Calculated properties

Compound  Space group  Case  Theory  Remark  Formation energy [eV per atom]  experiment
TaNbW2Ge2Si6  Pm  1 + 1 superlattice  PET-MAD-S 1.6 (machine-learned potential)  -  -0.3  -
Ag2O  Fm-3m  -  PBE  doubtful: it includes the strain energy of another functional's geometry  0.2  Ag2O (Pn-3m): formation enthalpy -30.6 kJ/mol (298 K)
TiSSe  -  sheet  PET-MAD-S 1.6 (machine-learned potential)  doubtful: it includes the strain energy of another functional's geometry  -1.4  -
Cd3ZnTeSSe2  Pm  superlattice with 1/1 periodicity  PBEsol  doubtful: the cells may differ in a second way, such as a distortion that only some of them made, so their differences needn't come from the stated change  -0.5  -
Sn2Ge2S3Se4Te  P3m1  2 + 2 superlattice  LDA  doubtful: it includes the strain energy of another functional's geometry  -0.2  -
trigonal magnesium antimonide  -  -  PET-MAD-S 1.6 (machine-learned potential)  -  -0.5  formation enthalpy -0.591 eV/atom
YNbO4 (yttrium niobate)  I-4m2  -  PBE  -  -3.1  -
Pd2CoNiSi4  P2_1/m  superlattice with 2/2 periodicity  PBEsol  -  -0.5  -
PbSiSn2  R3m  -  PBE+D3(BJ)  doubtful: it includes the strain energy of another functional's geometry  0.2  -
Rb2Au6P2IBr  P3m1  superlattice with 1/1 periodicity  SevenNet-l3i5 (machine-learned potential)  -  -0.4  -
YTaSiGe  Pc  superlattice with 2/2 periodicity  PBE  -  -0.4  -
MnCrNi2As2  Pmm2  superlattice with 1/1 periodicity  PBE  doubtful: it includes the strain energy of another functional's geometry  -0.1  -